DFT results

[r2SCAN+D3(BJ)-ATM] Na₃S₄Ta in I4̄2m: direction-averaged hole mass mh (harmonic mean) = 2.185 m_0
[rVV10] SbOCl2Br in C2/m (remark: doubtful): direction-averaged hole mass mh (harmonic mean) = 1.757 m_0